DFT results

Crystal, Space group, Theory, Remark, Result
Ca₂ZnBiSb, "Pmmn, #59", r2SCAN+rVV10, -, quadrupole coupling size (Zn) 31.6 MHz; highest NQR line (Zn) 9.44 MHz; field gradient Vzz (Bi) 22.4 ×10²¹ V/m²; field gradient's asymmetry (Bi) 0.96; quadrupole coupling size (Bi) 229 MHz; highest NQR line (Bi) 35.2 MHz
MgZrMo₃O₁₂ (magnesium zirconium molybdate), "Pna2₁, #33", r2SCAN meta-GGA, -, mean Bader charge (Mg) 1.79 e; mean Bader charge (Zr) 2.78 e; mean Bader charge (Mo) 2.77 e; mean Bader charge (O) -1.07 e
UTiF₇, "P2₁, #4", r2SCAN+U, -, magnetisation 0.25 T
AsP, "P2/m, #10", r2SCAN+rVV10, -, interband ε2 (3 eV) 16; interband ε2 (5 eV) 16
Y2MgAu3Ga4, P-4m2, r2SCAN meta-GGA, -, volume 19.6 Å³/atom
Sr₄InAl₃, "Pmm2, #25", r2SCAN meta-GGA, -, interband ε2 (3 eV) 6.3; interband ε2 (5 eV) 4.5
PrRhIn5, P4/mmm, r2SCAN meta-GGA, -, plasma frequency 4.88 eV; rms Fermi velocity 9.01 ×10⁵ m/s; resistivity times mean free path 19.3 ×10⁻¹⁶ Ω m²; lowest plasma frequency 4.12 eV; highest plasma frequency 5.21 eV; resistivity times mean free path along best axis 17.1 ×10⁻¹⁶ Ω m²
Tb₂GeNbN₅, "Cmc2₁, #36", HSE06 hybrid DFT, 4f levels left out, theoretical least direct gap 1.32 eV
YCrTiO5, Pbam, r2SCAN+U, -, largest spin moment within a sphere 2.36 μB; best other order less best altermagnet -20 meV per magnetic atom
Tl₂MnBr₄, "P2₁/m, #11", r2SCAN+U+rVV10 shifted to the HSE06 gap, -, onset of direct absorption at 1 per μm 4.24 eV; theoretical onset above band gap 0.14 eV; onset of direct absorption at 10 per μm 4.48 eV; direct absorption at 589 nm 0.00 per μm; efficiency of an ideal solar cell 0.5 μm thick by direct absorption 0.0 %
MgZn₂Se₃, "Cc, #9", r2SCAN meta-GGA, -, shear modulus 24.5 GPa; Young's modulus 64.6 GPa; Poisson ratio 0.32; density 4.54 g/cm³; hydrostatic bulk modulus 59.3 GPa; universal anisotropy index 0.88
Sc2HfN3, P-3m1, r2SCAN meta-GGA, -, mean Bader charge (Sc) 1.82 e; mean Bader charge (Hf) 2.18 e; mean Bader charge (N) -1.94 e
BaHfS3, Pnma, r2SCAN meta-GGA, -, quadrupole coupling size (Hf) 966 MHz; highest NQR line (Hf) 194 MHz
MgBe₂H₆, "Ibam, #72", r2SCAN meta-GGA, -, formation energy -0.13 eV/atom
VW₈, "I4/mmm, #139", r2SCAN meta-GGA, -, shear modulus 149 GPa; Young's modulus 386 GPa; Poisson ratio 0.29; density 18 g/cm³; hydrostatic bulk modulus 306 GPa; universal anisotropy index 0.05
PuIrIn5, P4/mmm, r2SCAN meta-GGA, -, resistivity times mean free path along worst axis 27.6 ×10⁻¹⁶ Ω m²
YbMnCoGe₂, "I4̄m2, #119", r2SCAN meta-GGA, -, formation energy -0.49 eV/atom
MgCoSb, "P4/nmm, #129", r2SCAN meta-GGA, -, bulk modulus 80 GPa
InHf₄Te₈, "R3̄m, #166", r2SCAN+rVV10, -, "electrons per atom (filled shells, Te 5p) 4.4; band centre from the Fermi level (filled shells, Te 5p) -3.30 eV"
Zr₄Pt₂In₅, "P2/m, #10", r2SCAN meta-GGA, -, states at Fermi level with spin-orbit coupling 0.47 per eV per atom
AgMn₄S₈, "F4̄3m, #216", r2SCAN meta-GGA, -, elastic constant (C11) 83.6 GPa; elastic constant (C12) 51.3 GPa; elastic constant (C44) 31.1 GPa
Ca₃Au₄Sn₂, "C2/m, #12", r2SCAN meta-GGA, -, states at Fermi level with spin-orbit coupling 0.37 per eV per atom
Ag₃Zn₂Ga₃, "P1̄, #2", r2SCAN meta-GGA, -, nearest neighbours (Ag–Zn) 2.69 Å; nearest neighbours (Zn–Ga) 2.69 Å; nearest neighbours (Ag–Ga) 2.71 Å
KNaRe2O8, C2/m, r2SCAN meta-GGA, -, hole mass (at 14° from the normal to the bc plane) 3.8 m_e; hole mass (along b) 7.2 m_e; hole mass (at 14° from c) 15 m_e
KPtH₂Cl₈, "P1̄, #2", r2SCAN+rVV10, -, mean electron effective mass 20.00 m_e
KBaUCl₆, "P3̄1c, #163", r2SCAN+U, -, formation energy -2.44 eV/atom
LiTlUSe₃, "Cmcm, #63", r2SCAN+rVV10, -, nearest neighbours (Li–Se) 2.51 Å; nearest neighbours (U–Se) 2.84 Å; nearest neighbours (Tl–Se) 3.25 Å
SrCaMgSi2O7, P21, r2SCAN meta-GGA, -, theoretical least direct gap 5.60 eV
CrFe₃Pd₆, "P2₁/m, #11", r2SCAN meta-GGA, -, field gradient Vzz (Cr) 0.88 ×10²¹ V/m²; field gradient's asymmetry (Cr) 0.28; quadrupole coupling size (Cr) 3.18 MHz; highest NQR line (Cr) 1.61 MHz
RhPdGaAl, "P4mm, #99", r2SCAN meta-GGA, -, states at the Fermi level 0.32 per eV per atom
CoInTiSe₃, "P2₁/m, #11", r2SCAN meta-GGA, -, shear modulus 20.0 GPa; Young's modulus 48.9 GPa; Poisson ratio 0.22; density 5.54 g/cm³; hydrostatic bulk modulus 25.5 GPa; universal anisotropy index 1.7
MgHfPd, "P4/nmm, #129", r2SCAN meta-GGA, -, nearest neighbours (Mg–Pd) 2.76 Å; nearest neighbours (Hf–Pd) 2.85 Å